PET-OMAD-S (machine-learned potential) gives TaN (P63/mmc) a wavenumber of the lowest-lying optical phonon at the Brillouin zone centre (negative if imaginary) of 92.09 cm⁻¹.

MACE-MPA-0+D3(BJ) (machine-learned potential) predicts that SnZnO<sub>2</sub> (Pm) (16 GPa) has a volume per atom of 12 Å³ per atom.

LDA predicts that MgGeSi<sub>2</sub>As<sub>4</sub> (I-4) has a volume per atom of 23 Å³ per atom.

PBE predicts that Fe<sub>2</sub>PtNi (Cmmm) (uniaxially strained by -3% along [001], zero transverse strain) has a total magnetic moment per atom of 1.6 μB per atom.

PET-OMat-S (machine-learned potential) predicts that CoNiAl<sub>2</sub> (Pm) has a volume per atom of 12 Å³ per atom.

MS2 predicts that ordered AlP<sub>0.5</sub>As<sub>0.5</sub> (R3m) has a harmonic mean of the directional hole effective masses of 0.327 m0.

PBE gives Pt<sub>3</sub>Pb<sub>2</sub>TeS (R3m) (remark: doubtful) a N(E) within ~0.2 eV of E<sub>F</sub> of 0.274 states/eV per atom.

PBEsol gives ScAuSTe (Pmm2) a B<sub>0</sub> of 44 GPa.

revPBE predicts that rock-salt ScSb (Fm-3m) has a B<sub>0</sub> of 63 GPa. In the lab, ScSb (Fm-3m) shows a bulk modulus of 58 GPa.

PBE gives ZrTa<sub>7</sub>C<sub>8</sub> (I4/mmm) (remark: doubtful: it includes the strain energy of another functional's geometry) a formation energy from the elements of -0.7 eV per atom.

PBE+D3(BJ) gives In<sub>2</sub>Ga<sub>3</sub>AuBi<sub>6</sub> (P3m1) (with the lattice vectors of In<sub>2</sub>Ga<sub>3</sub>AuSb<sub>6</sub>) a N(E) within ~0.4 eV of E<sub>F</sub> of 0.263 states/eV per atom.

HSE06@PBE predicts that YGaAlN3 (Imm2) has a computed direct band gap of 2.663 eV.

PBE+U predicts that K<sub>2</sub>Ni<sub>4</sub>O<sub>7</sub> (P-31m) has a formation energy from the elements of -1.1 eV per atom.

PBE+SOC gives TiMoN<sub>2</sub> (P-3m1) a N(E) within ~0.2 eV of E<sub>F</sub> of 0.295 states/eV per atom and an average electron speed at the Fermi level of 3.507 10⁵ m/s.

PBEsol gives SrCo<sub>2</sub>ZrO<sub>6</sub> (P4/mmm) (12 GPa) an a-axis lattice constant of 3.591 Å, a c-axis length of 7.397 Å, a calculated density of 6.837 g cm⁻³, a ⟨d<sub>NN</sub>⟩ of 1.955 Å, a shortest O–neighbor distance in the first coordination shell of 1.826 Å and a maximum distance from O to its first-shell neighbors of 1.857 Å.

PBE gives TiNbRu<sub>2</sub> (Fm-3m) (5 GPa) a wavenumber of the lowest-lying optical phonon at the Brillouin zone centre (negative if imaginary) of 186.0 cm⁻¹.

LAK gives Li<sub>4</sub>Cu<sub>2</sub>GeSb (P-4m2) a N(E) within ~0.2 eV of E<sub>F</sub> of 0.208 states/eV per atom.

PET-OMAD-S (machine-learned potential) gives CuPt-ordered In<sub>0.5</sub>Ga<sub>0.5</sub>P ((0001)-plane biaxial strain: -2%) a volume per atom of 22 Å³ per atom.

SCAN gives B2 CdAg a computed band gap of 0.0 eV. Measurements on it find a band gap of 0 eV (metallic, no gap).

LDA gives BaCl<sub>2</sub> (Pnma) ((100)-plane biaxial strain: -2.25%) a CBM effective mass of 0.66 m0.

HSE06@PBE gives Sr<sub>2</sub>HfZrO<sub>6</sub> (P2<sub>1</sub>/c) ((001)-plane biaxial strain: +0.8%) a computed band gap of 5.7 eV.

rev-vdW-DF2 predicts that WMo<sub>3</sub>Se<sub>2</sub>Te<sub>6</sub> (Cm) (-1.5% [010] uniaxial strain) has a computed band gap of 0.7 eV.

PBEsol predicts that BaSnPCl (R3m) has a harmonic mean of the directional hole effective masses of 0.862 m0, a Voigt–Reuss–Hill shear modulus of 14.57 GPa, an isotropic Young's modulus in the Voigt–Reuss–Hill (VRH) scheme of 36.57 GPa, an elastic constant C<sub>11</sub> of 55.95 GPa and an elastic constant C<sub>12</sub> of 16.76 GPa.

PET-MAD-S 1.6 (machine-learned potential) gives Ru<sub>3</sub>Rh (Pm-3m) ((110)-plane biaxial strain: +3%) a wavenumber of the lowest-lying optical phonon at the Brillouin zone centre (negative if imaginary) of 34.92 cm⁻¹.